Calculations on CuInMo$_{2}$O$_{8}$ (space group #15) with DFT (r2SCAN) yield a vibrational Helmholtz free energy at 50 K of 68 meV per atom, a vibrational Helmholtz free energy at 100 K of 66 meV per atom, a vibrational Helmholtz free energy at 200 K of 57 meV per atom, a vibrational Helmholtz free energy at 298 K of 40 meV per atom, a vibrational Helmholtz free energy at 600 K of -47 meV per atom and a vibrational Helmholtz free energy at 1000 K of -217 meV per atom.
Calculations on holes in rhombohedral Zn4KSb3O12 (space group R3, No. 146) with r2SCAN + SOC (remark: The holes are so heavy that they may hop rather than move in bands, which the calculation assumes) yield a (PF/τ)_max (300 K) of 12 ×10¹⁰ W/(m K² s), a (PF/τ)_max (600 K) of 14 ×10¹⁰ W/(m K² s) and a (PF/τ)_max (900 K) of 13 ×10¹⁰ W/(m K² s).
Calculations on Dy(SeO$_{3}$)Cl (space group #62) (T/K = 300) with DFT (r2SCAN) yield an a-axis phonon thermal conductivity κ$_{ph}$ of 1.1 W/m·K, a κ$_{ph}$ ∥ b of 3.5 W/m·K and a lattice thermal conductivity along the c axis of 1.9 W/m·K.
With r2SCAN + SOC, we obtain for p-type transport in Rb$_{2}$PdC$_{2}$ (space group #164) a thermopower at 900 K for a doping level of 1e+18 cm⁻³ of 796 μV/K, a thermopower at 900 K for a doping level of 1e+19 cm⁻³ of 599 μV/K, a thermopower at 900 K for a doping level of 1e+20 cm⁻³ of 400 μV/K and a thermopower at 900 K for a doping level of 1e+21 cm⁻³ of 201 μV/K.
Calculations on p-type transport in Sr$_{2}$ZnBiP (space group #11) with r2SCAN + SOC (remark: The undoped crystal's own electrons and holes change the coefficient by 10 μV/K or more up to 10¹⁸ per cm³ at 600 K and up to 10¹⁹ at 900 K, and the second set's often at heavier doping and lower temperature too. Those values hang on the gap, and on giving electrons and holes the same relaxation time. r2SCAN usually makes a gap too narrow. HSE06 gives these bands a gap of 0.68 eV) yield a (PF/τ)_max (300 K) of 3.0 ×10¹⁰ W/(m K² s), a (PF/τ)_max (600 K) of 8.4 ×10¹⁰ W/(m K² s) and a (PF/τ)_max (900 K) of 15 ×10¹⁰ W/(m K² s).
With DFT (r2SCAN), we obtain for La$_{6}$UO$_{12}$ (space group #148) a highest polar longitudinal optical phonon frequency of 611 cm-1.
Calculations on MgMo2O5 (space group Cmcm) with r2SCAN+U yield a root mean square displacement (RMSD) of O along the crystallographic a axis at 298 K of 0.095 Å, a root-mean-square displacement of oxygen atoms along b at 298 K of 0.078 Å and a square root of the c-axis mean-square displacement (MSD) of O at 298 K of 0.086 Å.
Calculations on W2MoSe4S2 (space group P3m1) with r2SCAN and r2SCAN+rVV10 yield a highest linear electro-optical (Pockels) coefficient of 0.60 pm/V, a maximum n³r of 22.7 pm/V and a maximum n³r/ε with ε along the applied field of 1.88 pm/V.
Calculations on Ag$_{2}$BeSiSe$_{4}$ (space group #82) (T/K = 300) with DFT (r2SCAN) yield an a-axis phonon thermal conductivity κ$_{ph}$ of 0.89 W/m·K, a κ$_{ph}$ ∥ b of 0.89 W/m·K and a lattice thermal conductivity along the c axis of 0.65 W/m·K.
With r2SCAN+rVV10, we obtain for CsYZnSe3 (space group Cmcm) (at 300 K) a cutoff frequency for 50% of the phonon heat transport in 100 nm grains of 54 cm-1 and a cutoff frequency for 90% of the phonon heat transport in 100 nm grains of 155 cm-1.
With HSE06 + SOC, we obtain for holes in KBe2(BO3)F2 (space group R32) a thermopower at room temperature for a doping level of 1e+18 cm⁻³ of 722 μV/K, a thermopower at room temperature for a doping level of 1e+19 cm⁻³ of 524 μV/K, a thermopower at room temperature for a doping level of 1e+20 cm⁻³ of 326 μV/K and a thermopower at room temperature for a doping level of 1e+21 cm⁻³ of 133 μV/K.
With HSE06 + SOC, we obtain for electron transport in Ag$_{2}$GeTeS$_{2}$ (space group #44) a thermopower at 600 K for a doping level of 1e+18 cm⁻³ of -460 μV/K, a thermopower at 600 K for a doping level of 1e+19 cm⁻³ of -285 μV/K, a thermopower at 600 K for a doping level of 1e+20 cm⁻³ of -170 μV/K and a thermopower at 600 K for a doping level of 1e+21 cm⁻³ of -49 μV/K.